Simulation summary

gaseous MoCl5(hmds), name: (bis(trimethylsilyl)amido)pentachloromolybdenum / ωB97X-D3(BJ) / largest Cl–Mo–N bond angle: 149 degrees